Simulation summary

According to LDA, NiAs-type BaO (space group P63/mmc, No. 194) has a volume of 19.5 Å³/atom.

According to rVV10, C12H18P2O5 (space group P1, No. 1) (pressurized to 1.5 GPa) has a mean electron effective mass of 2.10 m_e.

At the r²SCAN level, IrNaRbF6 (space group P312, No. 149) shows a lowest optical phonon at the zone centre (negative if imaginary) of 47.20 cm⁻¹.

At the SevenNet-0+D3(BJ) (machine-learned potential) level, In5Al2P5As2 (space group Imm2) shows a lowest optical phonon at the zone centre (negative if imaginary) of 35.08 cm⁻¹.

According to PBEsol, Ga4AuAgPt2 (space group Pm, No. 6) has a formation energy of -0.42 eV/atom.

According to HISS+SOC, ordered In0.5Ga0.25Al0.25As (space group I-42m, No. 121) has a calculated band gap of 1.28 eV.

According to LDA, Pt5SnSb (space group P4/mmm) has a calculated band gap of 0.00 eV.

According to SevenNet-l3i5 (machine-learned potential), MnUSr2O6 (space group Fm-3m, No. 225) has a lowest optical phonon at the zone centre (negative if imaginary) of -173.4 cm⁻¹.